DFT results

rhombohedral CdPbTe2 (R-3m), +1% (0001) biaxial strain / DFT (PBE) / elastic strain energy 1.116 meV per atom / avg. in-plane stress (+ = tension) 0.606 GPa
orthorhombic Sn5In (F222), +1% (001) biaxial strain / PET-OMat-S (machine-learned potential) / elastic strain energy 1.205 meV per atom / avg. in-plane stress (+ = tension) 0.674 GPa
monoclinic PdIrGeSi (Pm), +2.4% (100) biaxial strain / DFT-LDA (remark: doubtful) / elastic strain energy 15.95 meV per atom
sinoite (disilicon dinitride oxide), +1% strain applied along the [100] axis / PET-OMat-S (machine-learned potential) / elastic strain energy 1.053 meV per atom / tension-positive uniaxial stress 2.773 GPa
trigonal Pt3Ti2Se10 (P-3m1), -0.5% (11-20) biaxial strain / PBE+D3(BJ) / elastic strain energy 0.406 meV per atom / avg. in-plane stress (+ = tension) -0.562 GPa
AuAgTe4 (P2/c), -0.75% uniaxial strain along [010] / r2SCAN meta-GGA / elastic strain energy 0.148 meV per atom / tension-positive uniaxial stress -0.201 GPa
trigonal ZnHgS2 (P3m1), +3% strain applied along the [11-20] axis / Stillinger-Weber (force field) / elastic strain energy 5.289 meV per atom / tension-positive uniaxial stress 2.541 GPa
FeCoPtNi (Pmmm), +1.6% biaxial strain in the (001) plane, other dimensions held / SevenNet-l3i5 (machine-learned potential) / elastic strain energy 8.247 meV per atom / avg. in-plane stress (+ = tension) 6.410 GPa